Ba10PtV6O24 in P-3, no. 147 by r2SCAN+U => shear modulus 26 GPa, Young's modulus 69 GPa
TlBaMg3V3O12 in C2/c, no. 15 by r²SCAN => shear modulus 48 GPa, Young's modulus 124 GPa
Rb2BaGeTe4 in P212121, no. 19 by r2SCAN+rVV10 => shear modulus 9 GPa, Young's modulus 24 GPa
CaSn4Te5 in I4/mmm, no. 139 by r2SCAN+rVV10 => shear modulus 28 GPa, Young's modulus 70 GPa
Cu7Ge in Pmn21 by r²SCAN => shear modulus 52 GPa, Young's modulus 140 GPa
TiWO5 in P-1, no. 2 by r2SCAN+U => shear modulus 75 GPa, Young's modulus 191 GPa
Hf2Ta2O9 in Amm2, no. 38 by r²SCAN => shear modulus 54 GPa, Young's modulus 150 GPa
WFeGe in F-43m, no. 216 by r²SCAN => shear modulus 119 GPa, Young's modulus 305 GPa
ScPd2Ge in Fm-3m, no. 225 by GGA-PBEsol => shear modulus 13 GPa, Young's modulus 37 GPa
WNiB in Pnma, no. 62 by r²SCAN => shear modulus 178 GPa, Young's modulus 453 GPa
ordered Nb3Sn0.25Ge0.75 in Fm-3, no. 202 by r²SCAN => shear modulus 57 GPa, Young's modulus 154 GPa
pseudobrookite Sc2TiO5 by r²SCAN => shear modulus 70 GPa, Young's modulus 185 GPa